Calculated properties

SCAN+rVV10 gives neutral interstitial Te in ordered MoS1.5Te0.5 (P2/m, no. 10) (supercell size: 24 atoms, reference: pure elements) (remark: doubtful: it includes the strain energy of another functional's geometry) a formation enthalpy of 2.49 eV.

DFT-PBEsol predicts that a neutral vacancy on the In sublattice in ordered In0.5Ga0.5F3 (P-31c, no. 163) (supercell size: 48 atoms, reference: pure elements) has a formation enthalpy of 13.20 eV.